formula & space group & case & theory & remark & result \\
\hline
Ga (gallium) & No. 63 & - & DFT-PBEsol & - & density of states N(E) averaged over approximately E$_{F}$ ± 0.2 eV 0.355 states/eV per atom; mean Fermi speed 13.86 10⁵ m/s \\
Ti$_{4}$Ru$_{3}$Al & No. 47 & - & MS0 & - & density of states N(E) averaged over approximately E$_{F}$ ± 0.2 eV 0.434 states/eV per atom \\
CoNiCu & No. 107 & - & HISS & - & volume per atom 11.8 Å³/atom \\
CaYSn$_{2}$ & No. 123 & - & DFT-PBEsol & - & computed band gap 0.00 eV \\
InGa2Ge & Pmmm & - & DFT-HSE06 & doubtful: the k-mesh, or the interpolation on it, may be too coarse & density of states N(E) averaged over approximately E$_{F}$ ± 0.2 eV 0.393 states/eV per atom; mean Fermi speed 8.909 10⁵ m/s \\
Zr$_{2}$ReRh & No. 123 & at the lattice parameters of Zr$_{2}$FeRh & DFT (LDA) & - & density of states N(E) averaged over approximately E$_{F}$ ± 0.2 eV 0.298 states/eV per atom \\
Ti$_{2}$MoCu & No. 123 & - & rev-vdW-DF2 & - & volume per atom 15.0 Å³/atom \\
ordered Sn$_{0.75}$Si$_{0.25}$O$_{2}$ & No. 71 & - & DFT-PBEsol & - & formation energy from the elements -1.91 eV/atom \\